Formula; Symmetry; System; Functional; Result
TiVPtS6; Cm; using the TiVPtSe6 cell parameters; vdW-DF-cx; calculated band gap 0.00 eV
Sn2Ta2SSe7; P3m1; +1.6% (0001) biaxial strain, out-of-plane dimension fixed; MS0; density of states within about 0.4 eV of the Fermi level 0.345 states/eV per atom
Mn5Al2; R-3m; -; SevenNet-0 (machine-learned potential); volume 11.9 Å³/atom
Ag2Cu3; R-3m; on the lattice of Rh2Cu3; DFT-r2SCAN; "elastic constant C33 333.3 GPa; elastic constant C44 48.91 GPa; Poisson's ratio (Hill average) 0.381; longitudinal speed of sound in a polycrystal 5.269 km/s; transverse speed of sound in a polycrystal 2.310 km/s; elastic Debye temperature 334.0 K"